Computed values

compound; space group; system; theory; result
AgK2Sb; Cmcm; -2.25% uniaxial strain along [100], other dimensions held; r²SCAN+SOC; computed electronic band gap 1.37 eV
AlWTi; I4mm; -; r2SCAN; "density of states N(E) averaged over approximately E_F ± 0.2 eV 0.958 states/eV per atom; mean carrier speed at the Fermi energy 2.522 10⁵ m/s; directionally averaged bare plasma frequency 3.567 eV; basal-plane Drude plasma energy ħω_p 4.128 eV; c-axis Drude plasma frequency 2.023 eV; bulk resistivity × MFP, directional mean 11.49 10⁻¹⁶ Ω m²"